Q: What does r²SCAN on r²SCAN+rVV10 geometries give for a surface Mo atom (bonded to 10 Mo, and to Cl of the adsorbate; 0.1 Å above the adsorbate-free surface's top heavy atom) beside intact adsorbed SiMe3Cl on clean Mo(110) (coverage 0.89 per nm²) (remark: at best metastable, as a reacted form is lower)?
A: The net Bader charge of the molybdenum atom in the ground state is 0.09 e and the net Bader charge of the core-ionized molybdenum atom, core-hole charge included is -0.33 e.